DFT results

We ran optB88-vdW//rev-vdW-DF2 on the reaction Rh(acac)(CO)2* + O* → Rh(CO)2* + CH3C(O)2CHC(CH3)O* on Rh(111) precovered with 5.1 O per nm² (1.57 nm² cell, acac: acetylacetonate) (remark: the same calculation in rev-vdW-DF2 missed its lab check on clean surfaces' barriers; the barrier may be too low, as DFT didn't follow the whole path; DFT didn't follow the whole path) and found that its barrier height from the separately adsorbed reactants is 1.74 eV.
We ran transition-state theory on r²SCAN+rVV10 on tetrakis(dimethylamido)titanium adsorbed on a full inhibitor layer of bis(dimethylamino)dimethylsilane (bound by SiMe2(NMe2)2 + H* → SiC4H12N* + C2H7N; 2.1 per nm²) on OH-terminated amorphous SiO$_2$ (4.1 OH nm⁻²) (1.45 nm² cell, gas at 10 Pa) (remark: not checked against measurements; one patch of a glass that a learned potential made; the slab has a lower form; with estimated vibrations) and found that its base-10 logarithm of the equilibrium fractional coverage of the intact adsorbate at 250 °C, without reactions is -8.9.
We ran r2SCAN on an O atom (bonded to 2 In and 1 Ga; 2.71 Å from the defect) at an O vacancy (charge 0; the missing O was bonded to 2 In and 2 Zn; nearest metals Zn at 1.6 Å, In at 1.7 Å, In at 2.4 Å, Zn at 2.4 Å and Zn at 3.7 Å) in a-In–Ga–Zn–O with cation ratio In:Ga:Zn = 2:1:3 (remark: not checked against measurements; a learned potential made the glass; with the core hole its sign may differ) and found that its initial-state O 1s core-level binding energy shift relative to the O average in the defect-free film is -0.37 eV and its O 1s binding energy shift without final-state effects, relative to the same atom in the absence of the defect is -0.08 eV.
We ran LC-ωPBE-D3(BJ)/SMD//B3LYP-D4 on H$_3$PO$_4$-assisted hydrolysis of the Si–N bond in the silicon nitride cluster model Si(NH$_2$)$_3$-NHSi(NH$_2$)$_3$ in aqueous solution (3 further explicit waters, etchant at 1 mol/L, associative path) (remark: this method missed its lab check) and found that its relative Gibbs energy of TS4 (Si-N bond breaking, 25 °C, separated reactants set to zero) is -46.4 kJ/mol and its free energy of the product complex with respect to the isolated reactants at 25 °C is -123.8 kJ/mol.
We ran rev-vdW-DF2 on the elementary step CH$_2$* → CH* + H* on the Si-terminated (011) surface of PtSi (axes b < a < c) (remark: this method missed its lab check) and found that its E$_a$ from the adsorbed reactant is 1.82 eV.
We ran B3LYP-D4/C-PCM with 12 explicit outer waters on [In(NH$_3$)$_3$(OH)(H$_2$O)$_2$]²⁺(aq) (octahedral, singlet) and found that its mean indium–ammonia bond length is 2.250 Å, its mean In–OH bond distance is 2.126 Å, its In–water bond distance (avg.) is 2.329 Å, its H-bond count with outer waters (solute as donor) is 13 and its number of H-bonds accepted by the solute from the outer waters is 4.
When one W atom on free-standing graphene bearing a double vacancy with 4 rim substitutions alternating between N and O (where it lands) is calculated with r²SCAN+rVV10 (remark: this method missed its lab check), the out-of-plane distance from the center plane of the sheet is 0.29 Å.
When the reaction HCl + GeH$_2$(GeH$_3$)$_2$ → GeH$_2$Cl(GeH$_3$) + GeH$_4$ in aqueous solution (undissociated molecules at 1 mol/L in pure water, no explicit solvent) is calculated with r²SCAN-D4/SMD//B3LYP-D4 (remark: checked against only a few measurements), the Gibbs free energy change for the reaction at 25 °C is -41.3 kJ/mol.
We ran PBEsol on polar Pca2₁ ZrO$_2$ containing Ca on 3.12% of cation sites together with compensating O-site vacancies on 1.56% of O sites (clamped to the polar phase's (111) plane at 0% biaxial strain, in its own lowest orientation, one quasi-random Zr31CaO63 cell) (remark: not checked against measurements) and found that its total energy relative to the ferroelectric orthorhombic (Pca2_1) film is 0.0 meV per formula unit.
When the reaction O-H* + PCl3 → O-PCl2* + HCl on OH-terminated amorphous Al$_2$O$_3$ (7.2 OH nm⁻²) (1.11 nm² cell) is calculated with optB88-vdW//r²SCAN+rVV10 (remark: r2SCAN+rVV10 missed its lab check on barriers; a lower path may exist; one patch of a glass that a learned potential made; other bonds change too; the slab has a lower form), the energy of the transition state with respect to the separated reactants is -0.04 eV.
When bis(ethylcyclopentadienyl)ruthenium adsorbed on a full inhibitor layer of acetic acid (bound by AcOH + NH2* → C2H3O2* + NH3; 4.3 per nm²) on a-Si$_3$N$_4$ slab terminated by NH$_2$ (4.3 nm⁻²) and NH (4.3 nm⁻²) (1.16 nm² cell) is calculated with rev-vdW-DF2//r²SCAN+rVV10 (remark: not checked against measurements; one patch of a glass that a learned potential made; the slab has a lower form), the adsorption energy for molecular (undissociated) adsorption, negative if favorable is -0.68 eV.
When gaseous Mo(CO)2(CNMe)⁺ (doublet, cation of: dicarbonyl(methyl isocyanide)molybdenum) is calculated with ωB97M-V//ωB97X-D3(BJ) (remark: a ground state's spin is unsure), the quartet–doublet electronic energy gap (E$_Q$ − E$_D$) is 0.13 eV.